Calculated properties

Crystal, Space group, Case, Theory, Remark, Result
TaMn2AlB4, Pmmm, -, PBEsol, -, longitudinal speed of sound in a polycrystal 7.459 km/s; transverse speed of sound in a polycrystal 4.549 km/s; elastic Debye temperature 714.5 K
La2Pt3Hg3, Amm2, "-2.4% biaxial strain in the (001) plane, other dimensions held", LDA, -, density of states within about 0.2 eV of the Fermi level 0.504 states/eV per atom
VTiSi4, F222, +1.5% biaxial strain in the (001) plane, MACE-MPA-0 (machine-learned potential), -, "energy relative to the unstrained cell 5.329 meV/atom; mean in-plane stress, positive in tension 4.096 GPa"
tetragonal Ag3LaZr2, P4/mmm, -, LDA, doubtful: it includes the strain energy of another functional's geometry, energy of formation -0.08 eV per atom